Computed values

r2SCAN predicts that the (001) surface of β-tin Si in I41/amd (10.5 Å film) has a density of states within about 0.2 eV of the Fermi energy of 0.319 states/eV per atom.
PBE predicts that Na₂LaLuS₄ in No. 12 has an a-axis length of 13.56 Å, a lattice parameter b of 4.062 Å, a cell parameter along the c axis of 7.071 Å, a theoretical density of 4.226 g/cc, a mean distance to the closest neighbouring atom of 2.785 Å and a lattice parameter β (conventional cell) of 99.84 deg.
LDA predicts that a sheet of BiSbSe2Te in R3m (2 layers) has a cleaving energy of 0.33 J m⁻².
PBE0@PBE predicts that the (100) surface of Li2Bi2Se3S in Imm2 (5.6 Å film) has an ionisation energy of 5.56 eV.
PBEsol predicts that a (112̄0) slab of GaAlNP in No. 156 (7.0 Å film) has an ionisation energy of 5.35 eV.
PBE+D4 predicts that GaSb has a mean atomic volume of 28.5 Å^3/atom.
revPBE+D3(BJ) gives the (11-20) surface of rhombohedral Sb in R-3m (6.6 Å film) an ionisation energy of 4.44 eV.
HSE06 gives a (112̄0) slab of B₂NP in No. 156 (7.2 Å film) an EA of 3.48 eV.
Experimentally, Al0.5In0.5N (alloy, wurtzite, P63mc) has an optical gap of 2.56 eV (film, sputtered on sapphire, degenerate n-type 10^20-10^21 cm-3, Burstein-Moss shifted). PBE gives a (112̄0) slab of ordered Al₀.₅In₀.₅N in No. 160 (8.2 Å film) a calculated VBM–CBM gap of 0.86 eV.
LDA gives Ag substituting for Mn in MnS in R-3m (1 in 14) a calculated electronic gap between occupied and empty levels of 0.000 eV.
When Pt (Fm-3m) is measured, the shear modulus is 61 GPa (polycrystal, 291 K, pure, cast), the Young's modulus is 171 GPa (face-centered cubic), the C11 is 346.7 GPa (fcc, 298 K), the C12 is 250.7 GPa (cubic, single crystal), the C44 is 76.5 GPa (fcc) and the Poisson's ratio is 0.39 (298 K, annealed). r2SCAN predicts that Pt in Fm-3m has an arithmetic mean of the Voigt and Reuss shear moduli of 55.52 GPa, a Young's modulus (Voigt–Reuss–Hill average) of 156.0 GPa, a single-crystal elastic constant C11 of 330.9 GPa, a single-crystal elastic constant C12 of 243.4 GPa, a single-crystal elastic constant C44 of 65.11 GPa and a νH of 0.405.
PBE+D3(BJ) predicts that neutral V_S (next to 2 Se) in SeS in No. 3 (24-atom cell) (remark: doubtful) has a calculated maximum bandgap in the neighbourhood of the Fermi energy of 0.247 eV and a calculated electronic gap between occupied and empty levels of 0.247 eV.
PBE predicts that AlGaAs2 in P3m1 has an a-axis length of 4.046 Å, a cell parameter along the c axis of 6.657 Å, a theoretical density of 4.337 g/cc, a mean distance to the closest neighbouring atom of 2.481 Å and an average distance from Al to its 4 nearest neighbors of 2.480 Å.
PBEsol predicts that ZrSiC2 in P63mc has a CBM effective mass of 0.21 m0.
MACE-MPA-0 (machine-learned potential) predicts that neutral Sb_Ga in ordered Ga₀.₅Al₀.₅Sb in No. 156 (36-atom cell, from the pure elements) has a defect formation enthalpy ΔHf of 1.05 eV.
PBE predicts that TaNbCo3Ga in P-6m2 has a density of states within about 0.4 eV of the Fermi energy of 1.293 states/eV per atom.
PET-OMat-S (machine-learned potential) predicts that Ta₅NbC₆ in No. 10 has a heat of formation of -0.62 eV atom⁻¹.
LDA predicts that Mn_Cr (site 1 of 2) in CrMoN₂ in No. 156 (12.5% Mn) (remark: doubtful) has an a-axis length of 2.746 Å, a cell parameter along the c axis of 10.69 Å, a mean dopant–neighbour distance over the 6 closest atoms of 2.024 Å and a relative change in mean atomic volume of -0.037 %.
PBEsol predicts that neutral Teᵢ in ZnTe in No. 186 (36-atom cell, Te-rich) has a defect formation enthalpy ΔHf of 2.42 eV.
PBE predicts that a (110) slab of Ru₂IrNi₂Al₅ in No. 99 (6.3 Å film) (remark: doubtful: it includes the strain energy of another functional's geometry) has a surface energy σ of 1.93 J m⁻².
PBE gives Si_Ga in Ga₂MoO₆ in No. 136 (1 in 8) (remark: doubtful: the moment doesn't fit the electron count, so bands are partly filled on this k-mesh) a total spin moment per cell of 0.531 Bohr magnetons and a max. atomic spin moment ms of 0.260 Bohr magnetons.
PBE gives the (010) surface of CoFe in Cmmm (8.1 Å film) a vacuum work function of 4.86 eV.
WC predicts that a (100) slab of tetragonal LaOCl in No. 129 (4.1 Å film) has an EA of 2.31 eV.
revPBE gives a (010) slab of TiIrO₄ in No. 65 (6.5 Å film) a density of states within about 0.2 eV of the Fermi energy of 0.621 states/eV per atom.